Relaxed structures from a DFT study of Ga on Si's site next to Ti on Si's site in SiC (P63mc); 4H polytype, on the Si site with 4 C at 1.89 to 1.90 Å and the Si site with 4 C at 1.88 to 1.89 Å

They can include metastable forms, forms that only their symmetry keeps from distorting, and reference structures, such as a clean host or a free molecule. Many lattices were held, and may come from another functional. Learned potentials proposed many of the starting structures, and made any amorphous part.

A supercell with the defect (80 C, 1 Ga, 78 Si and 1 Ti atoms, charge -1), relaxed in r2SCAN:
160
Lattice="-6.1558 10.6622 0 7.6948 -2.6655 -10.0772 -12.3116 -5.3311 0" pbc="T T T"
Si -6.155 -5.331 -10.067
Si -4.613 2.667 -10.072
Si -1.547 2.669 -10.068
Si -3.078 5.321 -10.068
C -6.153 -5.329 -8.162
C -3.067 -5.327 -8.199
C -7.701 -2.661 -8.197
C -4.609 -2.657 -8.198
C -1.536 -2.663 -8.19
C 1.541 -2.664 -8.188
C 4.616 -2.671 -8.197
C -9.236 0 -8.191
C -6.161 0 -8.19
C -3.073 0.006 -8.194
C -0.001 0.002 -8.19
C 3.07 0.004 -8.198
C -10.773 2.658 -8.198
C -7.697 2.663 -8.19
C -4.626 2.66 -8.176
C -1.528 2.663 -8.173
C 1.539 2.666 -8.189
C -6.148 5.335 -8.194
C -3.076 5.34 -8.175
C 0 5.331 -8.191
Si -4.591 -6.232 -7.565
Si -3.076 -3.552 -7.557
Si 0.001 -3.554 -7.558
Si -6.154 -3.524 -7.564
Si -7.698 -0.887 -7.557
Si -4.613 -0.876 -7.563
Si -1.541 -0.885 -7.558
Si 1.533 -0.887 -7.558
Si 4.595 -0.9 -7.566
Si -9.234 1.775 -7.556
Si -6.158 1.776 -7.553
Si -3.077 1.782 -7.557
Si 0.001 1.777 -7.551
Si 3.077 1.778 -7.559
Si -7.682 4.441 -7.564
Si -4.613 4.441 -7.557
Si -1.539 4.443 -7.555
Si 1.537 4.443 -7.559
Si -0.001 7.108 -7.56
Si -3.08 7.107 -7.55
C -7.811 -6.284 -5.707
C -9.236 -3.553 -5.663
C -3.077 -3.552 -5.666
C -6.153 -3.412 -5.706
C -10.773 -0.889 -5.662
C -7.704 -0.873 -5.662
C -4.605 -0.851 -5.68
C -1.546 -0.885 -5.663
C 1.512 -0.888 -5.662
C -12.313 1.778 -5.663
C -9.225 1.763 -5.662
C -6.155 1.778 -5.661
C -3.071 1.788 -5.661
C 0.001 1.777 -5.656
C -10.65 4.377 -5.706
C -7.657 4.438 -5.682
C -4.608 4.438 -5.663
C -1.534 4.446 -5.659
C -6.156 7.108 -5.664
C -3.091 7.091 -5.656
Ti -6.147 -5.325 -5.085
Si -10.773 -2.665 -5.036
Si -1.541 -2.665 -5.038
Si -7.701 -2.645 -5.035
Si -4.604 -2.619 -5.038
Si -12.309 0.002 -5.037
Si -9.233 0.001 -5.036
Si -6.154 0.006 -5.039
Si -3.075 0.016 -5.038
Si -0.013 0.001 -5.035
Si 3.051 -0.005 -5.037
Si -10.758 2.653 -5.035
Si -7.689 2.666 -5.04
Si -4.615 2.665 -5.04
Si -1.535 2.671 -5.037
Si -9.187 5.321 -5.038
Si -6.14 5.329 -5.04
Si -3.078 5.322 -5.036
Si -4.622 7.996 -5.038
Si -1.556 7.979 -5.034
C -4.614 -2.557 -3.191
C -6.164 0.011 -3.151
C -7.688 2.653 -3.152
C -9.137 5.279 -3.192
C -6.133 5.331 -3.152
C -7.697 7.995 -3.152
C -4.621 7.995 -3.15
C -9.264 -5.333 -3.148
C -10.774 -2.665 -3.147
C -7.696 -2.665 -3.147
C -12.308 0.001 -3.147
C -9.235 -0.001 -3.148
C -3.068 0.021 -3.149
C -0.012 0 -3.147
C -13.866 2.641 -3.146
C -10.772 2.665 -3.148
C -4.614 2.664 -3.15
C -1.534 2.672 -3.147
C -12.423 5.265 -3.119
C -3.074 5.321 -3.147
Si -7.716 -4.453 -2.518
Si -10.786 -4.445 -2.518
Si -12.309 -1.774 -2.517
Si -9.229 -1.777 -2.518
Si -6.145 -1.768 -2.53
Si -3.086 -1.765 -2.53
Si -13.854 0.878 -2.517
Si -10.768 0.892 -2.518
Si -7.692 0.889 -2.522
Si -4.618 0.888 -2.523
Si -1.54 0.897 -2.517
Si -12.329 3.54 -2.517
Si -3.076 3.55 -2.517
Si -15.395 3.551 -2.521
Si -9.219 3.559 -2.53
Si -6.154 3.554 -2.525
Ga -10.764 6.224 -2.527
Si -7.687 6.206 -2.53
Si -4.61 6.216 -2.521
Si -6.163 8.881 -2.522
C -10.776 -4.443 -0.624
C -12.31 -1.777 -0.62
C -9.231 -1.775 -0.625
C -6.152 -1.777 -0.628
C -13.851 0.884 -0.623
C -10.769 0.889 -0.625
C -7.692 0.889 -0.624
C -4.617 0.888 -0.626
C -1.54 0.891 -0.619
C -12.313 3.544 -0.616
C -15.391 3.553 -0.625
C -9.232 3.557 -0.628
C -6.156 3.555 -0.628
C -3.077 3.552 -0.62
C -13.859 6.222 -0.616
C -7.695 6.217 -0.627
C -4.617 6.219 -0.626
C -9.235 8.884 -0.629
C -6.157 8.883 -0.627
C -10.773 6.218 -0.518
Si -10.768 -2.664 -0.004
Si -7.689 -2.665 -0.005
Si -12.307 0.003 -0.003
Si -9.231 0.001 -0.001
Si -6.155 -0.004 -0.003
Si -3.08 -0.007 -0.006
Si -0.002 -0.004 -0.004
Si -13.85 2.664 0
Si -10.77 2.67 -0.005
Si -7.698 2.668 -0.004
Si -4.622 2.665 -0.005
Si -15.39 5.331 0
Si -6.16 5.332 -0.004
Si -3.08 5.331 -0.003
Si -7.7 7.993 -0.008
Si -4.618 7.996 -0.003
